Relaxed structures from a DFT study of O on N's site next to S on N's site in AlN (P63mc)

They can include metastable forms, forms that only their symmetry keeps from distorting, and reference structures, such as a clean host or a free molecule. Many lattices were held, and may come from another functional. Learned potentials proposed many of the starting structures, and made any amorphous part.

A supercell with the defect (36 Al, 34 N, 1 O and 1 S atoms), relaxed in r2SCAN:
72
Lattice="-7.7678 -2.6908 -4.9789 7.7678 2.6908 -4.9789 4.6607 -8.0725 4.9789" pbc="T T T"
N 1.579 -0.886 -7.963
N -1.695 -0.833 -7.866
Al -0.061 -1.736 -7.535
N -1.518 -4.486 -5.6
N 1.559 -4.47 -5.607
N 4.682 -4.497 -5.562
N -0.008 -1.799 -5.599
N 3.16 -1.794 -5.551
N -3.103 -1.776 -5.513
N 4.741 0.955 -5.533
Al 1.559 -0.882 -5.097
Al 4.623 -6.302 -4.97
Al 1.514 -6.241 -4.974
Al 0.033 -3.592 -5.045
Al 3.126 -3.618 -5.034
Al -1.534 -0.87 -5.004
Al 4.735 -0.853 -5.023
Al -2.886 -3.475 -4.858
Al 6.239 1.957 -4.777
N 0.005 -3.652 -3.178
N 1.549 -0.874 -3.212
N -1.554 -6.293 -3.081
N 1.534 -6.271 -3.077
N 4.654 -6.279 -3.065
N 7.786 -6.279 -3.059
N 3.108 -3.621 -3.137
N 6.215 -3.584 -3.077
N -1.513 -0.899 -3.083
N 4.692 -0.871 -3.13
N 7.775 -0.875 -3.127
N -4.643 -6.311 -3.043
N -3.049 -3.571 -3.006
Al 3.11 -1.791 -2.835
Al 0.053 -1.855 -2.677
Al -3.081 -7.203 -2.462
Al 0 -7.196 -2.484
Al 6.227 -7.159 -2.477
Al -4.636 -4.484 -2.491
Al -1.51 -4.514 -2.485
Al 1.554 -4.49 -2.502
Al 4.664 -4.487 -2.5
Al 7.764 -4.487 -2.475
Al 6.219 -1.782 -2.521
Al 9.311 -1.802 -2.499
Al 3.081 -7.128 -2.426
Al -3.063 -1.756 -2.443
Al 4.6 0.891 -2.429
O 0.389 -2.191 -0.979
N -1.59 -9.86 -0.607
N -0.009 -7.221 -0.585
N 6.249 -7.152 -0.599
N 1.58 -4.607 -0.596
N -1.508 -4.506 -0.6
N 4.692 -4.522 -0.596
N 7.757 -4.479 -0.58
N 10.798 -4.39 -0.606
S 3.047 -1.746 -0.584
N 3.133 -7.153 -0.545
Al -0.032 -9.012 0.024
Al 1.54 -6.358 0.019
Al -1.543 -6.301 0.004
Al 4.703 -6.302 0.016
Al 7.799 -6.272 0.015
Al 0.06 -3.67 -0.037
Al 6.216 -3.589 0
Al 3.119 -3.845 0.083
Al 1.019 -0.798 0.128
N 1.538 -6.289 1.899
N 4.656 -6.285 1.903
N 7.74 -6.293 1.909
Al 3.101 -7.174 2.5
Al 6.197 -7.195 2.482

A supercell with the defect (36 Al, 34 N, 1 O and 1 S atoms), relaxed in HSE06:
72
Lattice="-7.7678 -2.6908 -4.9789 7.7678 2.6908 -4.9789 4.6607 -8.0725 4.9789" pbc="T T T"
N 1.571 -0.89 -7.967
N -1.688 -0.837 -7.869
Al -0.06 -1.742 -7.521
N -1.517 -4.486 -5.6
N 1.558 -4.469 -5.607
N 4.682 -4.493 -5.563
N -0.008 -1.8 -5.593
N 3.159 -1.793 -5.552
N -3.102 -1.775 -5.513
N 4.738 0.955 -5.533
Al 1.559 -0.881 -5.095
Al 4.623 -6.296 -4.972
Al 1.513 -6.239 -4.973
Al 0.033 -3.593 -5.043
Al 3.124 -3.616 -5.035
Al -1.534 -0.869 -5.001
Al 4.735 -0.852 -5.024
Al -2.883 -3.473 -4.856
Al 6.238 1.959 -4.784
N 0.004 -3.653 -3.177
N 1.549 -0.873 -3.211
N -1.555 -6.293 -3.081
N 1.535 -6.271 -3.076
N 4.653 -6.278 -3.067
N 7.784 -6.28 -3.059
N 3.107 -3.62 -3.137
N 6.215 -3.584 -3.077
N -1.512 -0.9 -3.079
N 4.692 -0.872 -3.131
N 7.775 -0.874 -3.126
N -4.644 -6.311 -3.043
N -3.05 -3.571 -3.005
Al 3.109 -1.79 -2.836
Al 0.055 -1.856 -2.673
Al -3.082 -7.202 -2.463
Al 0 -7.196 -2.484
Al 6.225 -7.16 -2.48
Al -4.639 -4.484 -2.495
Al -1.511 -4.514 -2.484
Al 1.553 -4.489 -2.5
Al 4.663 -4.486 -2.5
Al 7.763 -4.488 -2.475
Al 6.218 -1.782 -2.521
Al 9.31 -1.803 -2.499
Al 3.083 -7.13 -2.429
Al -3.065 -1.755 -2.443
Al 4.602 0.891 -2.431
O 0.407 -2.202 -0.98
N -1.591 -9.858 -0.606
N -0.01 -7.221 -0.585
N 6.248 -7.152 -0.601
N 1.581 -4.612 -0.594
N -1.508 -4.505 -0.599
N 4.692 -4.522 -0.596
N 7.756 -4.479 -0.58
N 10.796 -4.383 -0.605
S 3.05 -1.744 -0.582
N 3.134 -7.155 -0.546
Al -0.032 -9.013 0.023
Al 1.54 -6.361 0.019
Al -1.543 -6.3 0.004
Al 4.703 -6.302 0.015
Al 7.797 -6.272 0.014
Al 0.063 -3.672 -0.036
Al 6.215 -3.588 0
Al 3.118 -3.847 0.083
Al 1.015 -0.796 0.124
N 1.538 -6.29 1.899
N 4.656 -6.284 1.902
N 7.741 -6.292 1.909
Al 3.101 -7.173 2.502
Al 6.197 -7.194 2.483

A supercell with the defect (36 Al, 34 N, 1 O and 1 S atoms), relaxed in PBEsol:
72
Lattice="-7.7678 -2.6908 -4.9789 7.7678 2.6908 -4.9789 4.6607 -8.0725 4.9789" pbc="T T T"
N 1.578 -0.888 -7.959
N -1.692 -0.835 -7.865
Al -0.062 -1.74 -7.529
N -1.519 -4.49 -5.602
N 1.562 -4.474 -5.606
N 4.684 -4.496 -5.561
N -0.009 -1.801 -5.597
N -3.106 -1.776 -5.512
N 3.161 -1.796 -5.548
N 4.74 0.954 -5.535
Al 1.559 -0.881 -5.105
Al 4.624 -6.298 -4.972
Al 1.517 -6.245 -4.972
Al 0.034 -3.596 -5.048
Al 3.125 -3.619 -5.033
Al -1.536 -0.868 -5.009
Al 4.735 -0.853 -5.025
Al -2.881 -3.476 -4.853
Al 6.24 1.939 -4.784
N 0.001 -3.653 -3.181
N 1.548 -0.869 -3.218
N -1.554 -6.293 -3.08
N 1.534 -6.268 -3.075
N 4.654 -6.279 -3.067
N 7.785 -6.278 -3.06
N 3.107 -3.623 -3.135
N 6.216 -3.585 -3.076
N -1.517 -0.898 -3.088
N 4.693 -0.87 -3.131
N 7.776 -0.876 -3.119
N -4.642 -6.309 -3.041
N -3.05 -3.572 -3
Al 3.107 -1.79 -2.84
Al 0.05 -1.851 -2.691
Al -3.081 -7.203 -2.462
Al 0.001 -7.196 -2.484
Al 6.226 -7.156 -2.479
Al -4.634 -4.485 -2.492
Al -1.509 -4.515 -2.482
Al 1.55 -4.484 -2.498
Al 4.663 -4.486 -2.5
Al 7.764 -4.487 -2.474
Al 6.217 -1.783 -2.521
Al 9.311 -1.804 -2.5
Al 3.082 -7.126 -2.43
Al -3.066 -1.755 -2.446
Al 4.597 0.888 -2.428
O 0.398 -2.183 -0.987
N -1.59 -9.863 -0.605
N -0.01 -7.222 -0.585
N 6.249 -7.149 -0.601
N 1.574 -4.603 -0.592
N -1.507 -4.504 -0.596
N 4.694 -4.521 -0.597
N 7.759 -4.48 -0.578
N 10.804 -4.4 -0.604
S 3.045 -1.74 -0.583
N 3.134 -7.149 -0.547
Al -0.034 -9.013 0.024
Al 1.538 -6.358 0.019
Al -1.541 -6.3 0.005
Al 4.704 -6.3 0.017
Al 7.799 -6.273 0.015
Al 0.057 -3.658 -0.03
Al 6.217 -3.588 0.001
Al 3.118 -3.844 0.083
Al 1.026 -0.798 0.133
N 1.539 -6.29 1.901
N 4.655 -6.284 1.905
N 7.739 -6.293 1.909
Al 3.101 -7.176 2.499
Al 6.196 -7.196 2.482

A supercell with the defect (36 Al, 34 N, 1 O and 1 S atoms), relaxed in RPBE:
72
Lattice="-7.7678 -2.6908 -4.9789 7.7678 2.6908 -4.9789 4.6607 -8.0725 4.9789" pbc="T T T"
N 1.588 -0.887 -7.951
N -1.698 -0.837 -7.861
Al -0.061 -1.734 -7.536
N -1.521 -4.491 -5.602
N 1.563 -4.474 -5.607
N 4.684 -4.5 -5.559
N -0.009 -1.8 -5.599
N -3.108 -1.778 -5.511
N 3.164 -1.797 -5.545
N 4.75 0.954 -5.533
Al 0.033 -3.595 -5.051
Al 1.56 -0.882 -5.106
Al 4.624 -6.305 -4.971
Al 1.518 -6.246 -4.975
Al 3.127 -3.621 -5.033
Al -1.538 -0.868 -5.014
Al 4.736 -0.853 -5.024
Al -2.886 -3.479 -4.855
Al 6.252 1.94 -4.779
N 0.003 -3.653 -3.182
N 1.547 -0.871 -3.216
N -1.554 -6.295 -3.08
N 1.535 -6.27 -3.077
N 4.656 -6.279 -3.065
N 7.788 -6.277 -3.058
N 3.107 -3.624 -3.133
N 6.216 -3.585 -3.076
N -1.519 -0.896 -3.092
N 4.693 -0.872 -3.128
N 7.775 -0.873 -3.12
N -4.641 -6.309 -3.041
N -3.048 -3.573 -3
Al 3.107 -1.791 -2.839
Al 0.045 -1.85 -2.697
Al -3.08 -7.205 -2.461
Al 0.002 -7.198 -2.485
Al 6.229 -7.155 -2.477
Al -4.63 -4.487 -2.488
Al -1.507 -4.516 -2.482
Al 1.551 -4.486 -2.501
Al 4.664 -4.486 -2.5
Al 7.765 -4.486 -2.475
Al 6.218 -1.783 -2.521
Al 9.311 -1.802 -2.501
Al 3.083 -7.126 -2.431
Al -3.064 -1.755 -2.445
Al 4.594 0.885 -2.427
O 0.354 -2.167 -0.98
N -1.586 -9.862 -0.606
N -0.009 -7.222 -0.586
N 6.253 -7.148 -0.598
N 1.573 -4.598 -0.595
N -1.509 -4.508 -0.595
N 4.694 -4.519 -0.597
N 7.759 -4.481 -0.579
N 10.803 -4.404 -0.609
S 3.036 -1.74 -0.583
N 3.134 -7.147 -0.547
Al -0.033 -9.012 0.025
Al 1.538 -6.355 0.017
Al -1.542 -6.302 0.005
Al 4.705 -6.3 0.016
Al 7.806 -6.273 0.015
Al 0.053 -3.66 -0.03
Al 6.218 -3.589 0.001
Al 3.118 -3.843 0.083
Al 1.024 -0.79 0.144
N 1.539 -6.287 1.899
N 4.655 -6.285 1.904
N 7.738 -6.294 1.909
Al 3.1 -7.176 2.495
Al 6.196 -7.197 2.482
